First-principles data

| compound | case | functional | remark | result |
|---|---|---|---|---|
| the reaction CH3C* → CH3* + C* on Ni/Si-terminated NiSi(010) (axes b < a < c) | - | RPBE//rev-vdW-DF2 | not checked against measurements | reaction energy (each species adsorbed separately) 0.22 eV |
| the reaction Al(CH3CH(CH2)CH3)2* + Ni(tmeda)Cl2* → Al(CH3CH(CH2)CH3)2Cl* + Ni(tmeda)Cl* on Al-terminated Ni2Al3(10-11) | tmeda: tetramethylethylenediamine | optB88-vdW//rev-vdW-DF2 | this method puts whole depositions too far uphill | reaction energy (each species adsorbed separately) -0.50 eV |
| Ce-doped anatase TiO₂ (I41/amd) with 3.12% of the Ti sites substituted (9.1×10²⁰ cm⁻³) | neutral dopants in a periodic supercell, undoped r2SCAN lattice parameters, without SOC | LAK on r²SCAN geometries | not checked against measurements | shift on doping of the lowest level into which the valence band edge splits -0.194 eV; spectral weight of the lowest level into which the valence band edge splits 9 %; shift on doping of the second-lowest level into which the valence band edge splits 0.008 eV; spectral weight of the second-lowest level into which the valence band edge splits 82 % |
| amorphous Ga-Zn oxide (Ga:Zn = 1:1) | Zn atom (bonded to 4 O; 3.80 Å from the defect) at an O vacancy holding one H (charge -1; as H on metal; the missing O was bonded to 1 Ga and 2 Zn; nearest metals Zn at 1.5 Å, Zn at 2.1 Å, Ga at 2.7 Å, Ga at 2.9 Å and Ga at 3.4 Å) | DFT (r2SCAN) | not checked against measurements; a learned potential made the glass; metals trap two of the electrons; without the cell's charged background, about 0.2 eV higher per unit of positive charge; with the core hole its sign may differ | initial-state Zn 1s binding-energy shift (relative to its element's mean in the defect-free film) 0.15 eV; initial-state Zn 1s binding-energy shift (relative to the same atom without the defect) -0.12 eV |